formula; case; theory; remark; result
the aqueous cleavage of the Si-N bond of Si(NH2)(OH)2-NH2 (a cluster model of silicon nitride) by water; 3 further explicit waters, in pure water, associative path; r²SCAN-D4/SMD//B3LYP-D4; "this method missed its lab check; in ωB97M-V/SMD it lies below a neighboring minimum, so is no barrier from that side"; ΔG(separated reactants → TS3) at 25 °C with 2 H transfers in TS3 27.7 kJ/mol
aqueous cleavage of the Si-O bond of Si(OH)3-OSi(OH)3 (a cluster model of SiO2) by water (helped by acetic acid); microsolvated by 3 extra waters, 1 mol/L etchant, associative route; PBE0-D3(BJ)/SMD//B3LYP-D4; "this method missed its lab check; in ωB97M-V/SMD it lies below a neighboring minimum, so is no barrier from that side"; free energy at 25 °C of the third activated complex (cleavage of the Si-O bond) with the separated reactants taken as zero 71.7 kJ/mol